Computed values

We ran DD-r2SCANH with spin-orbit coupling on BaNbO3F [#36] and found that its E_g^dir − E_g (DD-r2SCANH) is 0.62 eV.

When Th2RhSi3 [Imm2] is calculated with r²SCAN, the theoretical VBM–CBM gap is 0.00 eV.

When Li5GeSi [#160] is calculated with r²SCAN, the theoretical density is 2.22 g cm⁻³, the ΔE vs. competing phases is 2 meV per atom, the atomization energy per atom is 2.68 eV atom⁻¹ and the density of states at the Fermi level is 0.14 per eV per atom.

When TiVGaC [#187] is calculated with r²SCAN, the average volume per atom is 12.6 Å³ per atom.

We ran HSE on PbCu2HgS4 [#121] and found that its total magnetic moment per atom is 0.00 Bohr magnetons per atom.

We ran r²SCAN on BaPdAs2 [#63] and found that its width of the energy window where the principal components of Re ε differ in sign is 0.00 eV, its chroma in the L*a*b* color space is 14, its color coordinate L* is 72, its a* (CIE 1976 L*a*b*) is 7, its b* value is 12 and its minimum plasma frequency over polarization directions is 2.03 eV.

We ran r²SCAN on CsF5 [#139] and found that its enthalpy of formation is -1.05 eV atom⁻¹.

When In2Al2Si3O10 [#43] is calculated with r²SCAN, the average volume per atom is 16.6 Å³ per atom.